Task: estimate the r2SCAN on HSE06 geometries result for C on B's site next to C on B's site in BN (F-43m) (charge +1, spin 1/2, about Cs symmetry, nucleus: C with 3 N at 1.45 Å, part of the defect and with the most spin).
Answer: net spin within the atom's Voronoi cell 0.613 electrons

Task: estimate the RPBE//rev-vdW-DF2 result for the reaction Al(CH3)I2* → Al(CH3)I* + I* on Al/Cu-terminated θ-CuAl2(101) (remark: this method puts whole depositions too far uphill).
Answer: reaction energy at infinite separation of the adsorbed species -0.19 eV